tetragonal Fe2CoNiPd4P4 [#121]; DFT-PBEsol; atomic volume 12.3 Å³/atom
tetragonal TaNbCu3Al3 [#99]; DFT-HSE06; atomic volume 14.8 Å³/atom
trigonal LiScSSe [#156]; DFT-HSE06; atomic volume 21.0 Å³/atom
tetragonal Ba2HfZrO6 [#123], biaxially strained by -0.8% in the (001) plane; PET-OMat-S (machine-learned potential); atomic volume 14.8 Å³/atom